DFT results

When Co substituting for Si at the coincidence interface of B20 CoSi(001) with Ti(0001) (1 antisite/1.15 nm², supercell matching 6:15 surface cells, rotation θ = 0°, ε(Ti) = 3.4%, -0.5%) is calculated with RPBE (remark: the same calculation in r2SCAN missed its lab check; an idealized interface, with no sites tried inside the Ti; the partner has distorted; a lower structure may exist; the interface was relaxed in a higher electronic state; the conductor would break within itself first), the Rice-Wang change in the work of separation per antisite atom (negative if embrittling) (antisite atom on the CoSi fracture surface) is 0.27 eV. When Ni substituting for Al at the coincidence interface of NiAl(110) with bcc Ta(110) (one antisite atom per 0.70 nm², matched at 2:3 surface cells, rotated by 0°, Ta strained by 0.1% and 0.1%) is calculated with RPBE (remark: the same calculation in r2SCAN missed its lab check; an idealized interface, with no sites tried inside the Ta; the conductor would break within itself first), the Rice-Wang change in the work of separation per antisite atom (negative if embrittling) (antisite atom on the Ta fracture surface) is 1.05 eV. When Si substituting for Mo at the coincidence interface of tetragonal MoSi2(110) with Ru(0001) (1 antisite/1.24 nm², supercell matching 7:19 surface cells, rotation θ = 4.2°, ε(Ru) = 1.6%, 1.3%) is calculated with RPBE (remark: the same calculation in r2SCAN missed its lab check; an idealized interface, with no sites tried inside the Ru; a lower structure may exist; a lower, rearranged form isn't counted; the conductor would break within itself first), the Rice-Wang change in the work of separation per antisite atom (negative if embrittling) (antisite atom on the MoSi2 fracture surface) is -0.81 eV. When substitutional Ni on the Al site at the NiAl(110)/Ru(0001) coincidence interface (1 antisite/0.93 nm², supercell matching 8:15 surface cells, rotation θ = 30°, ε(Ru) = -0.2%, -2.2%) is calculated with PBEsol (remark: the same calculation in r2SCAN missed its lab check; an idealized interface, with no sites tried inside the Ru; the conductor would break within itself first), the Rice-Wang change in the work of separation per antisite atom (negative if embrittling) (antisite atom on the NiAl fracture surface) is 0.23 eV. When Si substituting for Ti at the coincidence interface of C54 TiSi2(001) with Ti-terminated TiN(111) (one antisite atom per 1.38 nm², matched at 7:19 surface cells, rotated by 4.2°, TiN strained by -3.1% and -3.6%, with a the shortest axis and c the longest) is calculated with RPBE (remark: the same calculation in r2SCAN missed its lab check; an idealized interface, with no sites tried inside the TiN; the host has moments that may be an artifact; the interface was relaxed in a higher electronic state; the conductor would break within itself first), the Rice-Wang change in the work of separation per antisite atom (negative if embrittling) (antisite atom on the TiSi2 fracture surface) is -0.50 eV. When Si substituting for Mo at the coincidence interface of tetragonal MoSi2(110) with TiN(001) (1 antisite/1.06 nm², 6:12 surface-cell match, twist angle 1.7°, strain in TiN of 2.7% and -3.8%) is calculated with RPBE (remark: the same calculation in r2SCAN missed its lab check; an idealized interface, with no sites tried inside the TiN), the Rice-Wang change in the work of separation per antisite atom (negative if embrittling) (antisite atom on the TiN fracture surface) is 0.35 eV. When Co substituting for Si at the B20 CoSi(001)/Ti-terminated TiN(111) coincidence interface (1 antisite/1.15 nm², 6:15 surface-cell match, twist angle 0°, strain in TiN of 1.5% and -2.4%) is calculated with r2SCAN (remark: this method missed its lab check; an idealized interface, with no sites tried inside the TiN; the host has moments that may be an artifact; the interface was relaxed in a higher electronic state; the conductor would break within itself first), the Rice-Wang change in the work of separation per antisite atom (negative if embrittling) (antisite atom on the CoSi fracture surface) is 0.51 eV and the change in the work of separation per area (antisite atom on the CoSi fracture surface) is 0.07 J/m². When Al_Rh at the Σ3 (111)[11̄0] STGB in CsCl-type RhAl (Γ = 1/0.61 nm⁻² (antisite atoms)) is calculated with RPBE (remark: not checked against measurements; the fracture surfaces are metastable), the Rice-Wang change in the work of separation per antisite atom (negative if embrittling) (antisite atom at its most stable site on either fracture surface) is -0.77 eV. We ran RPBE on Al on the Sc sublattice at the Σ5 (210)[001] symmetric tilt GB of Cu3Au-type Al₃Sc (Γ = 1/1.12 nm⁻² (antisite atoms)) (remark: not checked against measurements) and found that its Rice-Wang change in the work of separation per antisite atom (negative if embrittling) (antisite atom at its most stable site on either fracture surface) is -0.36 eV. When Co substituting for Si at the coincidence interface of B20 CoSi(001) with Ta-terminated WC-type TaN(0001) (one antisite atom per 1.54 nm², matched at 8:21 surface cells, rotated by 0°, TaN strained by -0.5% and -1.5%) is calculated with RPBE (remark: the same calculation in r2SCAN missed its lab check; an idealized interface, with no sites tried inside the TaN; the interface was relaxed in a higher electronic state; the host has moments that may be an artifact; the conductor would break within itself first), the Rice-Wang change in the work of separation per antisite atom (negative if embrittling) (antisite atom on the CoSi fracture surface) is 0.72 eV. We ran PBEsol on the Si_Ti substitutional defect at the coherent heterointerface of C54 TiSi₂(001) and α-quartz SiO₂(0001) (O-terminated) (one antisite atom per 0.59 nm², matched at 1:1 surface cells, rotated by 0.1°, SiO₂ strained by -2.9% and -3.4%, with a the shortest axis and c the longest) (remark: the same calculation in r2SCAN missed its lab check; an idealized interface, with no sites tried inside the SiO2; the conductor would break within itself first; the fracture surfaces are metastable; the bare oxygen-rich face may have a lower form) and found that its Rice-Wang change in the work of separation per antisite atom (negative if embrittling) (antisite atom on the TiSi2 fracture surface) is -1.68 eV. When Al substituting for Cu at the coincidence interface of Al-terminated θ-CuAl2(001) with O-terminated α-quartz SiO2(0001) (1 antisite/1.08 nm², 3:5 surface-cell match, twist angle 15°, strain in SiO₂ of 3.5% and -0.4%) is calculated with PBEsol (remark: the same calculation in r2SCAN missed its lab check; an idealized interface, with no sites tried inside the SiO2; the partner has distorted; the conductor would break within itself first; the fracture surfaces are metastable; the bare oxygen-rich face may have a lower form), the Rice-Wang change in the work of separation per antisite atom (negative if embrittling) (antisite atom on the CuAl2 fracture surface) is 0.17 eV. We ran PBEsol on MnP-type NiSi with Ni substituted on Si sites at the (111) twin boundary (Γ = 1/1.14 nm⁻² (antisite atoms)) (remark: not checked against measurements; a lower, rearranged form isn't counted; the cut leaves faces that lie above the crystal's plain ones) and found that its Rice-Wang change in the work of separation per antisite atom (negative if embrittling) (antisite atom at its most stable site on either fracture surface) is 0.65 eV. When Si substituting for Ti at the coincidence interface of C54 TiSi2(001) with Ta-terminated WC-type TaN(0001) (one antisite atom per 1.38 nm², matched at 7:19 surface cells, rotated by 4.2°, TaN strained by -1.2% and -1.8%, with a the shortest axis and c the longest) is calculated with PBEsol (remark: the same calculation in r2SCAN missed its lab check; an idealized interface, with no sites tried inside the TaN; the conductor would break within itself first), the Rice-Wang change in the work of separation per antisite atom (negative if embrittling) (antisite atom on the TaN fracture surface) is -0.40 eV. When Al_Ru at the Σ3 (111)[11̄0] STGB in CsCl-type RuAl (Γ = 1/0.62 nm⁻² (antisite atoms)) is calculated with r2SCAN (remark: not checked against measurements; the fracture surfaces are metastable), the Rice-Wang change in the work of separation per antisite atom (negative if embrittling) (antisite atom at its most stable site on either fracture surface) is -1.60 eV, the change in the work of separation per area (antisite atom at its most stable site on either fracture surface) is -0.42 J/m² and the free-surface segregation energy from a substitutional site in bulk RuAl (negative if bound) (antisite atom at its most stable site on either fracture surface) is -2.13 eV. When Si substituting for Co at the coincidence interface of Si-terminated CoSi2(111) with β-Si3N4(0001) (1 antisite/0.49 nm², 4:1 surface-cell match, twist angle 0°, strain in Si₃N₄ of -1.2% and -1.2%) is calculated with PBEsol (remark: the same calculation in r2SCAN missed its lab check; an idealized interface, with no sites tried inside the Si3N4; the fracture surfaces are metastable), the Rice-Wang change in the work of separation per antisite atom (negative if embrittling) (antisite atom on the CoSi2 fracture surface) is -0.34 eV. We ran PBEsol on Si substituting for Co at the coincidence interface of B20 CoSi(001) with Ru(0001) (one antisite atom per 0.96 nm², matched at 5:15 surface cells, rotated by 11.6°, Ru strained by 2.5% and -1.4%) (remark: the same calculation in r2SCAN missed its lab check; an idealized interface, with no sites tried inside the Ru; the interface was relaxed in a higher electronic state; the conductor would break within itself first) and found that its Rice-Wang change in the work of separation per antisite atom (negative if embrittling) (antisite atom on the CoSi fracture surface) is 0.01 eV. When Ni substituting for Si at the metastable form of the coincidence interface of Si-terminated NiSi2(111) with N-terminated TiN(111) (1 antisite/0.88 nm², 7:12 surface-cell match, twist angle 10.9°, strain in TiN of -2.8% and -2.8%) is calculated with RPBE (remark: the same calculation in r2SCAN missed its lab check; an idealized interface, with no sites tried inside the TiN; the clean interface may be only metastable; the conductor would break within itself first; the fracture surfaces are metastable), the Rice-Wang change in the work of separation per antisite atom (negative if embrittling) (antisite atom on the NiSi2 fracture surface) is -0.32 eV. When Ni substituting for Al at the coincidence interface of NiAl(110) with O-terminated α-quartz SiO2(0001) (one antisite atom per 1.74 nm², matched at 15:8 surface cells, rotated by 30°, SiO2 strained by 2.9% and 0.8%) is calculated with RPBE (remark: the same calculation in r2SCAN missed its lab check; an idealized interface, with no sites tried inside the SiO2; the partner has distorted; the conductor would break within itself first; the fracture surfaces are metastable; the bare oxygen-rich face may have a lower form), the Rice-Wang change in the work of separation per antisite atom (negative if embrittling) (antisite atom on the NiAl fracture surface) is -0.41 eV. We ran RPBE on Mo substituting for Si at the coincidence interface of tetragonal MoSi2(110) with β-Si3N4(0001) (one antisite atom per 0.53 nm², matched at 3:1 surface cells, rotated by 29.9°, Si3N4 strained by 3.1% and 2.8%) (remark: the same calculation in r2SCAN missed its lab check; an idealized interface, with no sites tried inside the Si3N4; the fracture surfaces are metastable) and found that its Rice-Wang change in the work of separation per antisite atom (negative if embrittling) (antisite atom on the MoSi2 fracture surface) is 0.61 eV. When Ni substituting for Si at the metastable form of the coincidence interface of Si-terminated NiSi2(111) with O-terminated α-quartz SiO2(0001) (1 antisite/0.88 nm², 7:4 surface-cell match, twist angle 19.1°, strain in SiO₂ of 2.4% and 2.4%) is calculated with r2SCAN (remark: this method missed its lab check; an idealized interface, with no sites tried inside the SiO2; the partner has distorted; the clean interface may be only metastable; the fracture surfaces are metastable; the conductor would break within itself first; the bare oxygen-rich face may have a lower form), the Rice-Wang change in the work of separation per antisite atom (negative if embrittling) (antisite atom on the NiSi2 fracture surface) is -1.47 eV and the change in the work of separation per area (antisite atom on the NiSi2 fracture surface) is -0.27 J/m². We ran r2SCAN on Si substituting for Co at the symmetric Σ3 [11̄0] tilt grain boundary with (112) boundary plane in fluorite CoSi₂ (Γ = 1/1.04 nm⁻² (antisite atoms)) (remark: not checked against measurements; the fracture surfaces are metastable) and found that its Rice-Wang change in the work of separation per antisite atom (negative if embrittling) (antisite atom at its most stable site on either fracture surface) is -1.59 eV, its change in the work of separation per area (antisite atom at its most stable site on either fracture surface) is -0.25 J/m² and its free-surface segregation energy from a substitutional site in bulk CoSi2 (negative if bound) (antisite atom at its most stable site on either fracture surface) is -2.05 eV. When Al substituting for Ru at the metastable form of the coincidence interface of RuAl(110) with O-terminated α-quartz SiO2(0001) (one antisite atom per 1.26 nm², matched at 10:6 surface cells, rotated by 0°, SiO2 strained by 1.1% and -1%) is calculated with PBEsol (remark: the same calculation in r2SCAN missed its lab check; an idealized interface, with no sites tried inside the SiO2; the partner has distorted; the clean interface may be only metastable; the interface was relaxed in a higher electronic state; the conductor would break within itself first; the fracture surfaces are metastable; the bare oxygen-rich face may have a lower form), the Rice-Wang change in the work of separation per antisite atom (negative if embrittling) (antisite atom on the RuAl fracture surface) is 0.61 eV. When W substituting for Si at the (112)[1-10] symmetric tilt grain boundary in C11b WSi2 (one antisite atom per 0.82 nm²) is calculated with RPBE (remark: not checked against measurements), the Rice-Wang change in the work of separation per antisite atom (negative if embrittling) (antisite atom at its most stable site on either fracture surface) is 0.22 eV.